{"formula": "Cu₂SnO₅", "sg": "Cmcm", "xc": "r²SCAN+rVV10", "largest atomic magnetic moment [μB]": 0.91, "saturation magnetisation μ_0M_s [T]": 0.00, "lowest energy among non-FM spin configurations, referenced to FM [meV per magnetic atom]": -87}
{"formula": "LiPd₄Be₃", "sg": "Im-3m", "xc": "r2SCAN", "volume [Å^3/atom]": 11.3}